Calculated properties

slab of Si(100)-(2×1) with one NH2 and one H bonded to every dimer, NH2 lining one side of the row and H the other, etch step (*Si)2(*SiH)Si(NH2) + H2O(g) → (*Si)2(*SiH)Si(OH) + NH3(g) (H2O replacing NH2), 1.18 nm² supercell / r2SCAN+rVV10 / zero-point energy correction to the barrier relative to the adsorbed reactant 0.05 eV / ZPE correction to the transition-state energy relative to the separated reactants 0.14 eV / ZPE correction to E_ads (before reaction) 0.09 eV / ZPE correction to the reaction energy (separated reactants → separated products) 0.03 eV
hydroxylated α-cristobalite SiO2(101) with 4.9 single silanols per nm², etch step (*NH)2(*O)SiF + HCl(g) → (*NH)(*O)SiClF···*NH2 (HCl adding across the Si-N back bond; NH in place of two of the site's O neighbours), surface unit cell of 1.63 nm² / r2SCAN+rVV10 (remark: the saddle covers only part of the step) / ZPE correction to the activation energy from the adsorbed state 0.14 eV / zero-point energy correction to the transition-state energy, relative to the separated reactants 0.20 eV
β-Si3N4(0001) surface with 6.0 NH2 groups and 6.0 NH groups per nm², etch step (*N)SiF3 + MeOH(g) → *NH + SiF3(OCH3)(g) (MeOH breaking the last Si-N back bond; once the site has reacted with 2 HF; the site also has a dative bond), 1.50 nm² supercell / r2SCAN+rVV10 (remark: the reference surface relaxed to a lower form) / zero-point energy correction to the barrier relative to the adsorbed reactant -0.07 eV / ZPE correction to the transition-state energy relative to the separated reactants -0.02 eV / ZPE correction to E_ads (before reaction) 0.05 eV / ZPE correction to the reaction energy (separated reactants → separated products) 0.03 eV
Si(001)-2x1:Cl, reaction Si2H6(g) + Cl* → SiH3* + SiH3Cl(g) (exchange with a surface group; the two bonds swap partners) at a surface Ge atom next to Si, surface cell area 2.36 nm² / r2SCAN+rVV10 / ZPE correction to the activation barrier, relative to the adsorbed state -0.01 eV / zero-point energy correction to the transition-state energy relative to the separated reactants 0.01 eV / ΔZPE_ads before reaction 0.02 eV / ZPE correction to the reaction energy, separated reactants → separated products 0.04 eV
(111) face of germanium capped with chlorine atoms, reaction AsH3(g) + Cl* → AsH2* + HCl(g) (exchange with a surface group; the two bonds swap partners) at a surface Ge atom, surface cell area 1.25 nm² / r2SCAN+rVV10 / ZPE correction to the activation barrier, relative to the adsorbed state 0.00 eV / zero-point energy correction to the transition-state energy relative to the separated reactants 0.00 eV / ΔZPE_ads before reaction 0.00 eV / ZPE correction to the reaction energy, separated reactants → separated products -0.01 eV